First-principles data

Compound  Functional  Remark  Permeation barrier across the sheet, referenced to the landing site [eV]
single Na adatom on a defect-free, free-standing h-BN monolayer  HSE06+rVV10 on r2SCAN+rVV10 geometries  not checked against measurements  9.73
lone Ag atom on a substrate-free h-BN monolayer with a four-atom hole left by taking out one N and its three nearest neighbours  RPBE on r2SCAN+rVV10 geometries  not checked against measurements; leaving the opening costs more  0.05
single Ca adatom on free-standing graphene containing a reconstructed V2(555-777) divacancy  RPBE on r2SCAN+rVV10 geometries  not checked against measurements  8.16
one Zn atom on free-standing graphene with a divacancy whose 4 rim atoms each carry one H  RPBE on r2SCAN+rVV10 geometries  not checked against measurements  3.02